| Crystal | Space group | System | Method | Remark | Result |
|---|---|---|---|---|---|
| Cd2Sn2S3Se | R3m | on the lattice of Pb2Sn2S3Se | PBEsol | without LO-TO splitting | highest-frequency Γ mode without LO–TO splitting 211 cm-1 |
| ordered PdIn0.5Al0.5 | Fm-3m | - | LDA | - | formation energy per atom -0.67 eV atom⁻¹ |
| MgSc3O | Pm-3m | +3% shear strain between [110] and [001] | optB88-vdW | - | density of electronic states g(E) within roughly 0.2 eV on either side of the Fermi level 0.558 states/eV per atom; strain energy 3.639 meV per atom; shear stress 2.103 GPa |
| Ba2Zn2PSbF2 | P4mm | - | PBEsol | doubtful | lowest Γ-point phonon frequency excluding acoustic modes (imaginary reported as negative) 57.19 cm-1 |